{"formula": "the gas-phase ion-pair formation e⁻ + GaMe2(hfac) → GaMe2⁺ + hfac⁻ + e⁻", "case": "hfac: hexafluoroacetylacetonato", "xc": "r2SCAN-D4//ωB97X-D3(BJ)", "remark": "not checked against measurements", "0 K thermochemical threshold energy [eV]": 6.83}